Computed values

According to r2SCAN with HSE06 band edges, Arᵢ in c-boron phosphide (using elemental reference phases for the atomic chemical potentials) (remark: a lower state may be missing; not checked against measurements) has a formation energy ΔEf with the Fermi level at the center of the bandgap of 12.62 eV and a favoured charge state with the Fermi energy at the middle of the band gap of 0.00 e.

According to rev-vdW-DF2 with HSE06 band edges, interstitial Mn in wurtzite CdSe (P63mc) (with the pure elements as reservoirs) (remark: a lower state may be missing; not checked against measurements) has a formation energy ΔEf with the Fermi level at the center of the bandgap of 0.73 eV and a favoured charge state with the Fermi energy at the middle of the band gap of 2 e.

At the hybrid DFT (HSE06) level, Bi on Ce's site in ceria (CeO2) (Fm-3m) (with the pure elements as reservoirs) (remark: a hybrid suits this metal reservoir poorly; not checked against measurements) shows a formation energy ΔEf with the Fermi level at the center of the bandgap of 8.93 eV, a favoured charge state with the Fermi energy at the middle of the band gap of -1 e, a formation energy at the VBM for charge state +1 of 8.07 eV and a formation energy at the VBM for charge state -1 of 10.74 eV.

According to rev-vdW-DF2 with HSE06 band edges, interstitial B in Ga3AlP4 (P-43m) (an ordered alloy, with the pure elements as reservoirs) (remark: a lower state may be missing; not checked against measurements) has a formation energy ΔEf with the Fermi level at the center of the bandgap of 3.90 eV and a favoured charge state with the Fermi energy at the middle of the band gap of 1 e.

At the r2SCAN+rVV10 with HSE06 band edges level, Mnᵢ in B1 lead selenide (using elemental reference phases for the atomic chemical potentials) (remark: a lower state may be missing; not checked against measurements) shows a formation energy ΔEf with the Fermi level at the center of the bandgap of 0.06 eV and a favoured charge state with the Fermi energy at the middle of the band gap of 2 e.

At the hybrid DFT (HSE06) level, C_Si in α-silicon nitride (substitutional on Wyckoff site 6c, surrounded by 4 nitrogen atoms at a mean 1.74 Å, atoms taken from and returned to the pure elements) (remark: not checked against measurements) shows a formation energy ΔEf with the Fermi level at the center of the bandgap of 5.70 eV, a favoured charge state with the Fermi energy at the middle of the band gap of 0.00 e, a formation energy at the VBM for charge state +1 of 5.41 eV, a formation energy at the VBM for charge state 0 of 5.70 eV, a formation energy at the VBM for charge state -1 of 10.14 eV and a formation energy at the VBM for charge state -2 of 14.89 eV.

At the hybrid DFT (HSE06) level, Ir_Cu in cuprite cuprous oxide (using elemental reference phases for the atomic chemical potentials) (remark: a hybrid suits this metal reservoir poorly; not checked against measurements) shows a formation energy ΔEf with the Fermi level at the center of the bandgap of 2.44 eV, a favoured charge state with the Fermi energy at the middle of the band gap of 0.00 e, a formation energy at the VBM for charge state +1 of 2.00 eV, a formation energy at the VBM for charge state 0 of 2.44 eV and a formation energy at the VBM for charge state -1 of 3.88 eV.

According to rev-vdW-DF2 with HSE06 band edges, Sc_Al in indium aluminum arsenide In₃AlAs₄ (P4̄3m, cubic) (ordered structure, atoms exchanged with the bulk elements) (remark: not checked against measurements) has a formation energy ΔEf with the Fermi level at the center of the bandgap of -0.47 eV and a favoured charge state with the Fermi energy at the middle of the band gap of 0.00 e.

According to hybrid DFT (HSE06), Cu on Ga's site in GaAlSb2 (P-4m2) (an ordered alloy, with the pure elements as reservoirs) (remark: not checked against measurements) has a formation energy ΔEf with the Fermi level at the center of the bandgap of 1.30 eV, a favoured charge state with the Fermi energy at the middle of the band gap of -2 e, a formation energy at the VBM for charge state -1 of 1.92 eV and a formation energy at the VBM for charge state -2 of 2.39 eV.

According to r2SCAN with HSE06 band edges, Ru_Ti in rhombohedral barium titanate (R3m, rhombohedral) (using elemental reference phases for the atomic chemical potentials) (remark: not checked against measurements) has a formation energy ΔEf with the Fermi level at the center of the bandgap of 6.64 eV and a favoured charge state with the Fermi energy at the middle of the band gap of 1 e.

According to rev-vdW-DF2 with HSE06 band edges, Rh_Ge in Ge₄SeS₃ (P1̄, triclinic) (ordered alloy, Wyckoff site 2i with 2 S and 1 Se neighbors at an average distance of 2.48 Å, chemical potentials of the pure elements) (remark: a lower state may be missing; not checked against measurements) has a formation energy ΔEf with the Fermi level at the center of the bandgap of 0.72 eV and a favoured charge state with the Fermi energy at the middle of the band gap of -1 e.

According to hybrid DFT (HSE06), interstitial Ag in InAlP2 (P-4m2) (with the pure elements as reservoirs) (remark: a lower state may be missing; not checked against measurements) has a formation energy ΔEf with the Fermi level at the center of the bandgap of 1.70 eV, a favoured charge state with the Fermi energy at the middle of the band gap of 1 e, a formation energy at the VBM for charge state +1 of 0.57 eV and a formation energy at the VBM for charge state -1 of 4.91 eV.